Simulation summary

We ran r2SCAN on hexagonal PrRe$_{2}$ (P6$_{3}$/mmc, #194) and found that its interband imaginary permittivity ε″ at 0.5 eV is 110, its interband imaginary permittivity ε″ at 0.75 eV is 93, its interband imaginary permittivity ε″ at 1 eV is 69, its interband imaginary permittivity ε″ at 1.25 eV is 48, its interband imaginary permittivity ε″ at 1.5 eV is 40 and its interband imaginary permittivity ε″ at 2 eV is 29.
We ran r2SCAN on monoclinic Y$_{3}$Ag$_{2}$Sn$_{4}$ (C2/m, #12) and found that its interband imaginary permittivity ε″ at 0.5 eV is 34, its interband imaginary permittivity ε″ at 0.75 eV is 30, its interband imaginary permittivity ε″ at 1 eV is 21, its interband imaginary permittivity ε″ at 1.25 eV is 20, its interband imaginary permittivity ε″ at 1.5 eV is 22 and its interband imaginary permittivity ε″ at 2 eV is 21.
When trigonal Mg$_{6}$Rh$_{2}$Au (P$\bar{3}$m1, #164) is calculated with r2SCAN, the interband imaginary permittivity ε″ at 0.5 eV is 82, the interband imaginary permittivity ε″ at 0.75 eV is 52, the interband imaginary permittivity ε″ at 1 eV is 25, the interband imaginary permittivity ε″ at 1.25 eV is 16, the interband imaginary permittivity ε″ at 1.5 eV is 13 and the interband imaginary permittivity ε″ at 2 eV is 14.
We ran r2SCAN+rVV10 on CaLa4Sb5 (Immm) and found that its interband imaginary permittivity ε″ at 3 eV is 10 and its interband imaginary permittivity ε″ at 5 eV is 9.3.
When Ba2PdSn (R3m) is calculated with r2SCAN+rVV10, the interband imaginary permittivity ε″ at 0.5 eV is 31, the interband imaginary permittivity ε″ at 0.75 eV is 22, the interband imaginary permittivity ε″ at 1 eV is 26, the interband imaginary permittivity ε″ at 1.25 eV is 20, the interband imaginary permittivity ε″ at 1.5 eV is 16 and the interband imaginary permittivity ε″ at 2 eV is 7.2.
When cubic Sc$_{6}$Sn$_{2}$C (Fm$\bar{3}$m, #225) is calculated with r2SCAN, the interband imaginary permittivity ε″ at 0.5 eV is 45, the interband imaginary permittivity ε″ at 0.75 eV is 25, the interband imaginary permittivity ε″ at 1 eV is 10, the interband imaginary permittivity ε″ at 1.25 eV is 12, the interband imaginary permittivity ε″ at 1.5 eV is 13 and the interband imaginary permittivity ε″ at 2 eV is 12.
We ran r2SCAN on monoclinic CaP$_{5}$ (P2$_{1}$/m, #11) and found that its interband imaginary permittivity ε″ at 3 eV is 6.8 and its interband imaginary permittivity ε″ at 5 eV is 12.
We ran r2SCAN on cubic YbZn$_{13}$ (Fm$\bar{3}$c, #226) and found that its interband imaginary permittivity ε″ at 3 eV is 21 and its interband imaginary permittivity ε″ at 5 eV is 3.6.
When AlB2-type CaSi2 (P6/mmm) is calculated with r2SCAN, the interband imaginary permittivity ε″ at 0.5 eV is 33, the interband imaginary permittivity ε″ at 0.75 eV is 45, the interband imaginary permittivity ε″ at 1 eV is 54, the interband imaginary permittivity ε″ at 1.25 eV is 19, the interband imaginary permittivity ε″ at 1.5 eV is 10 and the interband imaginary permittivity ε″ at 2 eV is 4.1.
We ran r2SCAN+U on orthorhombic BiCr$_{2}$TiO$_{8}$ (Cmmm, #65) and found that its interband imaginary permittivity ε″ at 0.5 eV is 9.4, its interband imaginary permittivity ε″ at 0.75 eV is 4.7, its interband imaginary permittivity ε″ at 1 eV is 2.2, its interband imaginary permittivity ε″ at 1.25 eV is 1.9, its interband imaginary permittivity ε″ at 1.5 eV is 1.3 and its interband imaginary permittivity ε″ at 2 eV is 2.9.
When Ca3AgGe3 (Cmcm) is calculated with r2SCAN, the interband imaginary permittivity ε″ at 0.5 eV is 9.1, the interband imaginary permittivity ε″ at 0.75 eV is 12, the interband imaginary permittivity ε″ at 1 eV is 17, the interband imaginary permittivity ε″ at 1.25 eV is 17, the interband imaginary permittivity ε″ at 1.5 eV is 18 and the interband imaginary permittivity ε″ at 2 eV is 17.
We ran r2SCAN on orthorhombic BaCaSi$_{2}$ (Amm2, #38) and found that its interband imaginary permittivity ε″ at 0.5 eV is 9.5, its interband imaginary permittivity ε″ at 0.75 eV is 9.9, its interband imaginary permittivity ε″ at 1 eV is 9.0, its interband imaginary permittivity ε″ at 1.25 eV is 8.4, its interband imaginary permittivity ε″ at 1.5 eV is 8.0 and its interband imaginary permittivity ε″ at 2 eV is 11.
We ran r2SCAN+rVV10 on hexagonal TlInBi (P$\bar{6}$m2, #187) and found that its interband imaginary permittivity ε″ at 3 eV is 14 and its interband imaginary permittivity ε″ at 5 eV is 3.1.
When cubic InAlSn (F$\bar{4}$3m, #216) is calculated with r2SCAN, the interband imaginary permittivity ε″ at 3 eV is 14 and the interband imaginary permittivity ε″ at 5 eV is 2.9.
We ran r2SCAN on tetragonal Ca$_{2}$Ir$_{3}$ZnGe$_{4}$ (P$\bar{4}$m2, #115) and found that its interband imaginary permittivity ε″ at 0.5 eV is 68, its interband imaginary permittivity ε″ at 0.75 eV is 64, its interband imaginary permittivity ε″ at 1 eV is 43, its interband imaginary permittivity ε″ at 1.25 eV is 32, its interband imaginary permittivity ε″ at 1.5 eV is 23 and its interband imaginary permittivity ε″ at 2 eV is 8.7.
We ran r2SCAN on orthorhombic YAg$_{7}$Zn$_{5}$ (Imm2, #44) and found that its interband imaginary permittivity ε″ at 3 eV is 6.0 and its interband imaginary permittivity ε″ at 5 eV is 5.2.